First-principles data

ScMgGa [P6₃/mmc, hexagonal] by r2SCAN -> wavelength of the reflectance dip 470 nm, dip reflectivity R_dip 39 %